Simulation summary

formula	system	theory	remark	result
O-decorated coherent Rh(111)/Ru(0001) interface	area per solute 0.75 nm², surface cell ratio 1:1, relative rotation 0°, residual Ru strain -0.6% / -0.6%	r2SCAN	not checked against measurements; an idealized interface, with no sites tried inside the Ru; the host has moments that may be an artifact; the conductor would break within itself first	E_seg,FS (interstitial site in bulk Rh, solute on the Rh fracture surface, negative if favourable) -3.22 eV
C at the coincidence interface of Rh(111) with two sheets of graphene	one solute atom per 0.81 nm², matched at 13:16 surface cells, rotated by 13.9°, graphene strained by -1.6% and -1.6%	r2SCAN+rVV10	not checked against measurements; an idealized interface, with no sites tried inside the graphene; the host has moments that may be an artifact; may not be fully relaxed	free-surface segregation energy from an interstitial site in bulk Rh (negative if bound) (solute on the graphene fracture surface) 5.41 eV
O segregant at the Σ11 (113)[1-10] STGB in fcc Rh	one solute per 0.84 nm² of boundary area	r2SCAN	not checked against measurements	E(solute at its most stable site on either fracture surface) − E(solute on an interstitial site in bulk Rh) -3.34 eV
H at the coincidence interface of Rh(111) with β-Si3N4(0001)	one solute atom per 1.56 nm², matched at 25:3 surface cells, rotated by 30°, Si3N4 strained by 2% and 2%	r2SCAN	not checked against measurements; an idealized interface, with no sites tried inside the Si3N4; the host has moments that may be an artifact	E_seg,FS (interstitial site in bulk Rh, solute on the Rh fracture surface, negative if favourable) -0.86 eV
C at the coincidence interface of Rh(111) with Ta-terminated WC-type TaN(0001)	one solute atom per 1.00 nm², matched at 16:13 surface cells, rotated by 13.9°, TaN strained by 1.5% and 1.5%	r2SCAN	not checked against measurements; an idealized interface, with no sites tried inside the TaN; the host has moments that may be an artifact; the conductor would break within itself first	ΔEFS of an interstitial solute, bulk Rh site to TaN fracture surface (negative if bound) -1.69 eV
interfacial H at coincident Rh(111)/w-AlN(000-1) (N-terminated)	areal solute density 1/0.75 nm⁻², commensurate 4:3 surface cells, θ = 30°, ε(AlN) = -0.1%, -0.1%	r2SCAN	not checked against measurements; an idealized interface, with no sites tried inside the AlN; includes a transfer of charge that parted faces wouldn't have	ΔEFS of an interstitial solute, bulk Rh site to AlN fracture surface (negative if bound) -2.76 eV
O at the Rh(111)/TiN(111) coincidence interface with N-terminated TiN	areal solute density 1/1.00 nm⁻², commensurate 16:13 surface cells, θ = 13.9°, ε(TiN) = -0.4%, -0.4%	r2SCAN	not checked against measurements; an idealized interface, with no sites tried inside the TiN; the host has moments that may be an artifact	E_seg,FS (interstitial site in bulk Rh, solute on the Rh fracture surface, negative if favourable) -3.24 eV